Q: What does r2SCAN+U+rVV10 give for the thallium copper cadmium chloride Tl2CuCdCl6 in No. 87?
A: The barycentre of the filled part of the Cd 4d band referenced to the valence band edge Ev is -7.06 eV, the Cl 3p orbital occupancy per atom is 5.5 and the barycentre of the filled part of the Cl 3p band referenced to the valence band edge Ev is -1.78 eV.

Q: What does r²SCAN give for the Zr-Pd compound ZrPd8 in No. 139?
A: The closest Zr–Pd contact distance is 2.78 Å and the minimum Pd–Pd interatomic distance is 2.79 Å.

Q: What does r2SCAN+rVV10 shifted to the HSE06 gap give for the cesium potassium zinc chloride Cs3KZn2Cl8 in No. 164?
A: The refractive index in the long-wavelength limit is 1.62, the high-frequency dielectric constant ε∞ is 2.63, the 589 nm refractive index is 1.64, the zero-frequency electronic birefringence Δn(0) is 0.030, the birefringence at 589 nm is 0.032 and the Abbe number (νd) is 48.

Task: estimate the r2SCAN+rVV10 shifted to the HSE06 gap result for C6H15SSb in No. 159.
Answer: no(589 nm) 1.75 and RI at 589 nm (along c) 1.82

Q: What does r²SCAN give for the Y-Cu-Zn compound Y2Cu2Zn15 in No. 166?
A: The density of states at the Fermi energy is 0.35 per eV per atom.

Q: What does r²SCAN give for RbVO6HP in No. 61?
A: The n-type DOS effective mass is 14 m_0, the effective density of states for electrons at T = 300 K is 1.3e+21 cm^-3, the E_CB2 − E_CB1 is 0.00 eV, the valence-band hole effective mass is 12 m_0, the hole density-of-states effective mass is 8.6 m_0 and the effective density of states in the valence band at 300 K is 6.3e+20 cm^-3.

Q: What does r2SCAN+rVV10 give for Ba2Cu2As3 in Cmcm?
A: The unscreened Drude plasma energy is 2.24 eV, the smallest eigenvalue of the unscreened plasma frequency tensor is 0.95 eV, the lowest-energy plasmon is 11.89 eV, the solar absorptance of an opaque sample is 63 %, the visible light transmittance of a 10 nm film is 40 % and the spectral width of the indefinite-permittivity range is 0.00 eV.

Q: What does r²SCAN give for La2YCoSn in P4/mmm?
A: The volume is 28.3 Å³/atom.

Task: estimate the r²SCAN result for FePt2Cu in I4/mmm.
Answer: E_f -0.33 eV/atom

Q: What does r2SCAN+rVV10 give for GaHgSbTe in No. 160?
A: The mean Bader basin volume V_Bader of Hg is 29.7 Å^3, the mean Bader basin volume V_Bader of Ga is 20.8 Å^3, the mean Bader basin volume V_Bader of Sb is 36.9 Å^3 and the mean Bader basin volume V_Bader of Te is 37.9 Å^3.

Task: estimate the r²SCAN result for Ti2Pd9Ag in P4/mmm.
Answer: unscreened Drude plasma energy 3.89 eV, smallest eigenvalue of the unscreened plasma frequency tensor 2.49 eV, lowest-energy plasmon 8.41 eV, Q_LSP (−ε′/ε″) at 633 nm 0.19, solar absorptance of an opaque sample 37 % and visible light transmittance of a 10 nm film 13 %

Q: What does r²SCAN give for the lithium thallium protactinium sulfide Li3TlPa4S12 in No. 204?
A: The average net Bader charge per Li atom is 0.92 e, the average net Bader charge per Tl atom is 0.67 e, the average net Bader charge per Pa atom is 2.37 e and the average net Bader charge per S atom is -1.08 e.

Q: What does r²SCAN give for the Er-Pt compound Er3Pt in No. 62?
A: The net magnetisation without the 4f contribution is 0.42 μB per formula unit, the magnetisation excluding the 4f contribution is 0.047 T and the percentage spin polarisation at EF without 4f moments is 17.

Task: estimate the r2SCAN+U+rVV10 result for RbVBrCl4 in C2/m.
Answer: effective density of states in the valence band at 300 K 5.3e+20 cm^-3, splitting between the top valence band and the next same-spin band 0.01 eV and splitting between the highest spin-up and highest spin-down valence states 0.40 eV

Task: estimate the r²SCAN result for Sr5LaZn6 in Cmmm.
Answer: maximum ρλ over the transport axes 28.5 ×10⁻¹⁶ Ω m²

Task: estimate the r2SCAN+U result for the strontium iron americium oxide SrFe4Am3O12 in No. 6.
Answer: magnetic moment per atom 0.85 μB/atom

Task: estimate the r2SCAN+rVV10 result for the thallium barium protactinium sulfide Tl3Ba2PaS6 in No. 12.
Answer: average net Bader charge per Tl atom 0.58 e, average net Bader charge per Ba atom 1.48 e, average net Bader charge per Pa atom 2.32 e and average net Bader charge per S atom -1.17 e

Q: What does r2SCAN+U give for the calcium manganese oxide CaMnO3 in No. 148?
A: The average net Bader charge per Ca atom is 1.58 e, the average net Bader charge per Mn atom is 2.00 e and the average net Bader charge per O atom is -1.19 e.

Q: What does r2SCAN+rVV10 give for In3SCl7 in No. 156?
A: The In 5s orbital occupancy per atom is 0.8, the barycentre of the filled part of the In 5s band referenced to the valence band edge Ev is -5.74 eV, the In 5p orbital occupancy per atom is 1.4, the S 3p orbital occupancy per atom is 4.6, the barycentre of the filled part of the S 3p band referenced to the valence band edge Ev is -1.05 eV and the Cl 3p orbital occupancy per atom is 5.4.

Task: estimate the HSE result for the scandium selenide Sc2Se3 in No. 167.
Answer: calculated minimum direct band gap 2.13 eV, calculated band gap including spin-orbit coupling 1.88 eV and calculated smallest same-k valence-to-conduction gap with SOC 2.00 eV
In the lab, Sc2Se3 (Fddd) shows a band gap of 2.13 eV.

Task: estimate the r²SCAN result for Mn2Co2GaGe in Pmc21.
Answer: density of states at the Fermi energy 0.46 per eV per atom

Q: What does r²SCAN give for the rubidium actinium fluoride Rb2AcF6 in No. 71?
A: The EFG Vzz (Rb) is -1.73 ×10²¹ V/m², the asymmetry parameter η of the Rb EFG tensor is 0.32, the magnitude of the Rb quadrupole coupling constant is 5.59 MHz, the max. NQR freq. (Rb) is 2.84 MHz, the EFG Vzz (Ac) is 55.5 ×10²¹ V/m² and the asymmetry parameter η of the Ac EFG tensor is 0.10.

Q: What does r2SCAN+rVV10 shifted to the HSE06 gap give for C22H30MgO10 in P-1?
A: The n (λ = 589 nm, E at 38° to c) is 1.54, the refractive index for 589 nm light polarised at an angle of 48° to the b-axis is 1.73 and the refractive index at 589 nm for light polarized at 35° to a is 1.76.

Q: What does r²SCAN give for Cs2MnFeC6N6 in No. 225?
A: The second-order elastic constant C11 is 108 GPa, the second-order elastic constant C12 is 28.1 GPa and the second-order elastic constant C44 is 5.7 GPa.